## an O vacancy in amorphous In-Hf oxide (In:Hf = 5:1), mean over sites, Fermi level at the conduction band minimum, against ½O2
HISS results
remark: a learned potential made the glass; not checked against measurements
formation energy in charge state +2: 3.58 eV